Computed values

At the transition-state theory on r²SCAN+rVV10 level, a single Co adatom at a close-packed step of Mo(110) (remark: this method missed its lab check on barriers; the search for paths was incomplete; a saddle lies slightly off the traced path; functionals disagree on its spin; the slab's magnetism may be an artefact) shows a terrace hopping rate per path at 25 °C of 320000 s⁻¹, a terrace hopping rate per path at 100 °C of 7.8e+06 s⁻¹, a terrace hopping rate per path at 250 °C of 3e+08 s⁻¹ and a terrace hopping rate per path at 400 °C of 2.2e+09 s⁻¹. At the r²SCAN + Kubo-Greenwood on PBEsol geometries level, randomly placed Ag atoms on Ir sites in Ir [Fm-3m] (2.9 per 100 lattice sites, atoms at rest, averaged over directions) shows a residual resistivity ρ0 of 9.5 uOhm cm and a residual resistivity per unit defect concentration of 3.3 μΩ cm per % of sites. At the optB88-vdW//rev-vdW-DF2 level, the reaction H2* + Cl* → HCl* + H* on Si-terminated TaSi2(10-12) precovered with 9.2 Cl per nm² (cell cross-section 1.53 nm^2) (remark: the same calculation in rev-vdW-DF2 missed its lab check on clean surfaces' barriers; the surface itself rearranges; the layer rearranges into a lower form than its reference; the layer rearranges into a higher form than its reference, and a lower one may exist; an adsorbed state may be short-lived; the layer has a lower arrangement that the search missed; may include a further rebuilding of the surface; the layer is metastable) shows an Ea relative to separately adsorbed reactants of 1.38 eV. At the r²SCAN with HSE06 band edges level, the Pt(In) defect in InAl7N8 (indium aluminum nitride) [Cm, No. 8] (ordered alloy, μ(Pt) = -1.88 eV, μ(In) = 0 eV, with μ = 0 for each pure element) (remark: an unsure finite-size correction; not checked against measurements) shows a defect formation energy ΔHD,q (q = +3, EF = EV) of 3.13 eV and a defect formation energy ΔHD,q (q = -3, EF = EV) of 16.65 eV. According to rev-vdW-DF2, SiH3SiH2 adsorbed on Si-terminated CoSi2(111) precovered with 0.7 iPr-dad per nm² (1.49 nm² cell, iPr-dad: 1,4-diisopropyl-1,4-diazabutadiene) has a net Bader charge of the adsorbate of -0.06 e, a ΔΦ_ads of 0.18 eV and a largest harmonic frequency of the adsorbed species of 2130 cm⁻¹. At the harmonic transition-state theory on r²SCAN+rVV10//rev-vdW-DF2 level, the surface reaction Hf(HCl)(NH)Cl3_ads → Hf(NH)Cl3_ads + HCl_ads at the Hf/N-terminated (100) surface of HfN (remark: the same calculation in rev-vdW-DF2 missed its lab check on barriers; freeing the products takes more than this barrier; only an estimate, as no saddle converged; a reactant or product has no intact minimum) shows a log₁₀ of the forward rate constant kf (s⁻¹) at 200 °C of 9.0, a log₁₀ of the forward rate constant kf (s⁻¹) at 300 °C of 9.6 and a log₁₀ of the forward rate constant kf (s⁻¹) at 400 °C of 10.0. According to rev-vdW-DF2, the reaction CCCC* → 2 C2* on Sc/Si-terminated ScSi(010) (axes c < a < b) (remark: not checked against measurements) has an energy of reaction with all species adsorbed separately of -0.38 eV. At the rev-vdW-DF2 level, CH3CH2OH(ads) → CH3CHOH(ads) + H(ads) on MeCp-covered Ru(0001) (1.9 MeCp/nm²) (cell cross-section 1.59 nm^2) (remark: this method missed its lab check on clean surfaces' barriers; the clean surface's cell may differ in width) shows a transition-state energy relative to that on the clean surface, both referenced to the gas phase of 0.35 eV. According to HSE06 hybrid DFT, an O atom (bonded to 2 Si at 1.60 to 1.61 Å with an angle of 153°; 3.2 Å from the defect's centre; 2.8 Å into the amorphous Si4O5N2 from the interface) at a Si dangling bond (backed by three Si, a model of the Pb1 centre) with added F (charge 0; 0.4 Å into the Si from the interface) in a stack of Si(001) with an overlayer of Si4O5N2 (remark: one small model of the interface) has a net charge on O from ground-state IAO population analysis of -0.91 e. According to PBE0-D3(BJ)//ωB97X-D3(BJ), the gas-phase dissociative electron attachment e⁻ + FeCpEt(CO)2 → FeCpEt(CO)⁻ (rearranged) + CO (remark: not checked against measurements; the double hybrid and the other functionals disagree) has a thermodynamic threshold (T = 0 K) of 0.37 eV. At the r2SCAN meta-GGA level, SrTiO3 in the cubic Pm-3m structure with 3.7% of the Ti atoms replaced by Sb (6.2×10²⁰ cm⁻³) (periodic charge-neutral doping, pristine r2SCAN lattice constants) (remark: not checked against measurements; forms that distort the whole host were lower) shows a SOC correction to EF − EC in a rigid-band model of the pristine host at equal electron density of 0.009 eV. At the r2SCAN meta-GGA level, an O atom (bonded to 2 In and 1 Zn at 1.94 to 2.13 Å) in amorphous In-Zn-O with In:Zn = 1:1 (no defects, quench #7) (remark: such values missed their lab check; a learned potential made the glass; the sign means little, as η is near 1) shows a ¹⁷O quadrupolar coupling constant C_Q of 3.09 MHz and a η (EFG) of 0.94. At the r2SCAN meta-GGA level, hafnium replacing silicon at the Shockley partial of 90° character in silicon (Si) [Fd-3m, No. 227] (Burgers vector 1/6⟨112⟩, line along ⟨110⟩, glide plane (111), core structure: glide set, with the single-period reconstruction, one defect per 15.4 Å of line) (remark: not checked against measurements) shows a (0/-1) transition level above the bulk valence band maximum for the defect at the dislocation core of 0.52 eV. According to r²SCAN+rVV10, the reaction O-Ni(C5H5)* + H2O + H2O → O-Ni(OH)* + CpH + H2O (co-reactant's ligand exchange; following O-H* + NiCp2 → O-Ni(C5H5)* + CpH; the grafted Ni is bonded to one O of the surface) on hydroxylated α-cristobalite SiO2(101) with 4.9 single silanols per nm² (periodic surface cell, 1.63 nm²) has a q_Bader of the reacting Ni atom at the TS of 0.94 e. At the RPBE ΔSCF on r²SCAN+rVV10 geometries level, an O atom (bonded to C, and to W of the surface; one of 2 alike) of intact adsorbed tricarbonyl(1,3-cyclohexadiene)ruthenium on clean W(110) surface (θ = 0.88 nm⁻²) (remark: not checked against measurements; partly dissociated, with a bond stretched by over 18%) shows a core-level O 1s binding-energy shift (relative to O bonded to C in gaseous Ru(chd)(CO)3, after adding the adsorbate-free surface's work function) of -3.53 eV. At the transition-state theory with Eckart tunneling on PBE0-D3(BJ)//ωB97X-D3(BJ) level, the gas-phase protolysis Rh(EtCp)(cod) + CH3OH → Rh(CH3O)(cod) + EtCpH (EtCpH: 1-ethylcyclopentadiene, cod: 1,5-cyclooctadiene) (remark: the same calculation in ωB97M-V missed its lab check on rates) shows a log10 of the bimolecular rate constant in cm³/(molecule·s) at 100 °C (high-pressure limit) of -30.7, a log10 of the bimolecular rate constant in cm³/(molecule·s) at 200 °C (high-pressure limit) of -26.5, a log10 of the bimolecular rate constant in cm³/(molecule·s) at 300 °C (high-pressure limit) of -24.4 and a log10 of the bimolecular rate constant in cm³/(molecule·s) at 400 °C (high-pressure limit) of -22.9. According to HSE06 ΔSCF on r²SCAN+rVV10 geometries, a C atom (in C12H9Co2O6; bonded to O and Co, and to N of the surface; one of 2 alike) of reacted dicobalt hexacarbonyl tert-butylacetylene (split into C12H9Co2O6 (on N and Si) and H (on N)) on clean β-Si3N4(0001) surface (θ = 0.67 nm⁻²) (remark: its lab check passed, but had no case like this; the surface is metastable, as it has a lower form; other products may be lower; less sure, as electrons probably drifted into a level that the hole pulls down) has a C 1s core ionization energy (relative to the vacuum level of the surface with no adsorbate, calibrated using one experimental peak) of 292.64 eV. According to HSE06 on r²SCAN geometries, a Ga atom (with a share of the trapped electrons; neighbours O at 1.84, 1.87 and 1.88 Å; nearest metal In at 2.60 Å; 2.95 Å from the defect) at an O vacancy holding one H (charge -1; as H on metal; the missing O was bonded to 3 In and 1 Zn; nearest metals In at 2.0 Å, Zn at 2.2 Å, In at 2.3 Å, In at 2.3 Å and Ga at 3.0 Å) in In-Ga-Zn oxide (amorphous, 3:1:1 metal atomic ratio) (remark: such values missed their lab check; a learned potential made the glass; it may ionize in a larger cell; metals trap two of the electrons, and in HSE06 such forms are almost never as stable as charge +1; includes a lasting rearrangement of the glass) has a C_Q (e²qQ/h) of ⁷¹Ga of -14.4 MHz and a η (EFG) of 0.13. At the rev-vdW-DF2 level, the band of the O-H stretch of weakly hydrogen-bonded OH bonded to three La (the higher in wavenumber of 2 such; 2 modes per cell) at the reacting site before the step O-H* + HfCl4 → O-HfCl3* + HCl on hydroxylated (0001) face of La2O3 in the hexagonal phase with an areal density of 10.0 OH per nm² (supercell cross-section 1.2 nm²) (remark: one of several forms of this termination) shows a bond length averaged over the stretching bonds of 0.973 angstrom. According to DD-PBE0 on HSE06 geometries, the Mn(Zr) defect in monoclinic zirconium dioxide (charge 0, spin 3/2, about C1 symmetry, nucleus: Zr with 7 O at 2.06 to 2.28 Å, 3.3 Å from the atom with the most spin) has a Voronoi spin population of the atom of 0.005 electrons. According to HSE06-D3(BJ)//r²SCAN+rVV10, the ligand transfer F* + TiCl4 → Cl* + TiFCl3, which hands Cl to the added Al atom (originally bonded to 5 F; already with 2 Cl in place of as many F) on α-AlF3(01-12) decorated with a single added AlF3 unit (1.92 nm^2 surface supercell) (remark: not checked against measurements) has an adsorption energy before reaction (negative if bound) of -1.59 eV. According to CCSD(T)//ωB97X-D3(BJ), the gas-phase dissociation TiH(vinyl)3 → Ti(vinyl)3 + H (remark: not checked against measurements; some of this molecule's thresholds have a large triples correction) has an energy required to break the bond at T = 0 K of 2.60 eV. According to HSE06 at r²SCAN's lattice, the Y(Hf)–N(O) center in ferroelectric orthorhombic hafnia (charge 0, at a 3-fold site of O, C1 symmetry, local vibrational mode: the only one) (remark: its lab check passed, but had no case like this; may lie within the host's longitudinal optical band) has a harmonic vibrational frequency of 870 cm⁻¹. At the r²SCAN ΔSCF on r²SCAN+rVV10 geometries level, a surface Cu atom (bonded to 9 Cu, and to Cl of the adsorbate; level with the adsorbate-free surface's top heavy atom; one of 4 alike) beside intact adsorbed WCl5 on clean Cu(111) surface (θ = 1.14 nm⁻²) (remark: its lab check passed, but had no case like this; may be in another magnetic state) shows a Cu 2p3/2 BE (vs. EF, one-point calibration to experiment) of 931.91 eV, a Cu 2p3/2 relative binding energy (substrate line set to zero) of -0.90 eV, an initial-state component of the Cu 2p3/2 binding energy shift with respect to the substrate line of -0.28 eV and a final-state (screening) contribution to the Cu 2p3/2 binding energy shift from the substrate line of -0.62 eV. At the r²SCAN ΔSCF on r²SCAN+rVV10 geometries level, an Al atom (bonded to 3 Cl, and to Co of the surface) of intact adsorbed AlCl3 on clean Co(0001) surface (θ = 1.19 nm⁻²) (remark: its lab check passed, but had no case like this; its calibration, in a metal, may not carry over; at best metastable, as a reacted form is lower) shows an Al 2p3/2 BE (vs. EF, one-point calibration to experiment) of 73.82 eV. According to r2SCAN meta-GGA, an O atom (bonded to 1 Ga and 3 Zn; 3.31 Å from the defect) at interstitial H (charge -1; as a hydroxyl; nearest metals Zn at 2.2 Å, Ga at 2.5 Å, Zn at 2.5 Å, Zn at 2.7 Å and Ga at 3.0 Å) in amorphous Ga-Zn-O with Ga:Zn = 1:1 (remark: not checked against measurements; a learned potential made the glass; metals trap two of the electrons; without the cell's charged background, about 0.2 eV higher per unit of positive charge; with the core hole its sign may differ) has an initial-state O 1s core-level shift (CLS) from the mean O binding energy in the defect-free film of 0.55 eV and a defect-induced initial-state shift in the O 1s binding energy of the same atom of 0.17 eV. According to r2SCAN meta-GGA, an O atom (bonded to 3 Ga; 3.89 Å from the defect) at interstitial H (charge -1; as a hydroxyl; nearest metals Ga at 2.4 Å, Ga at 2.5 Å, Ga at 2.7 Å, Ga at 3.3 Å and Ga at 3.3 Å) in amorphous Ga2O3 (remark: not checked against measurements; a learned potential made the glass; metals trap two of the electrons; includes a lasting rearrangement of the glass; without the cell's charged background, about 0.2 eV higher per unit of positive charge; with the core hole its sign may differ) has an initial-state O 1s core-level shift (CLS) from the mean O binding energy in the defect-free film of -0.12 eV and a defect-induced initial-state shift in the O 1s binding energy of the same atom of -0.09 eV. At the PBEsol ΔSCF on HSE06 geometries level, a Hf atom (bonded to 7 O at 2.07 to 2.30 Å; 4.0 Å into the amorphous HfO2 from the SiO2/HfO2 interface nearest the channel's upper face) in a stack of HfO2 on SiO2/Si(001) (remark: atoms' shifts narrowly missed their lab check; one small model of the interface; a final state kept from drawing electrons into an empty level; the frozen core made Hf's shifts 21% too large in test molecules) shows a Hf 4f chemical shift from the average binding energy in the bulk-like region of the amorphous HfO2 of 0.06 eV, an initial-state contribution to the Hf 4f core-level shift relative to the mean line inside the amorphous HfO2 of 0.07 eV and a final-state term of ΔEB(Hf 4f) relative to the mean line inside the a-HfO2 of -0.01 eV. At the r2SCAN meta-GGA level, the Cl(C)–Be(Si) center in 4H-silicon carbide (4H phase, charge state +1, on the C site coordinated by 4 Si at 1.89 Å and the Si site coordinated by 4 C at 1.89 to 1.90 Å) shows an average Bader charge of 2 Si atoms 3.5 Å from the defect center of 2.74 e, an average Bader charge of 2 Si atoms 3.7 Å from the defect center of 2.73 e and an average Bader charge of 3 C atoms 4.1 Å from the defect center of -2.73 e. According to HISS, interstitial H near the interface of SiO2 on relaxed Si0.5Ge0.5(001) (0.3 Å deep in Si0.5Ge0.5 from interface 1, bonded to 2 Si in the +1 charge state and to 1 Si in the -1 state) (remark: one site in one model; a metastable level in HSE06; the same calculation in HSE06 missed its lab check) has a (+1/0) charge transition level above the VBM of Si0.5Ge0.5 of 0.95 eV and a (0/-1) charge transition level above the VBM of Si0.5Ge0.5 of 0.62 eV. At the DFT (PBEsol) level, randomly distributed substitutional Si on Al sites in scandium trialuminide (Al3Sc) [Pm-3m, No. 221] (defect-to-lattice-site ratio 12.0:100, corresponding to 16% of the aluminum positions) shows a typical Si–Si nearest-neighbor distance of 2.97 angstrom, a typical dNN(Si→Sc) of 2.78 angstrom, a typical dNN(Si→Al) of 2.82 angstrom, a typical Sc–Sc nearest-neighbor distance of 3.95 angstrom, a typical dNN(Sc→Al) of 2.83 angstrom and a typical Al–Al nearest-neighbor distance of 2.84 angstrom. According to B3LYP-D4/C-PCM, the first intermediate of Si-N bond cleavage by H2F3⁻ in the silicon nitride cluster model Si(NH2)(OH)2-NH2 in aqueous solution (3 further explicit waters, etchant at 1 mol/L, associative path; at this point: adduct) has a Si–N(leaving group) distance of 1.712 angstrom, a length of the new Si-F bond of 1.742 angstrom and an angle between the newly formed bond and the leaving-group bond of 91 deg.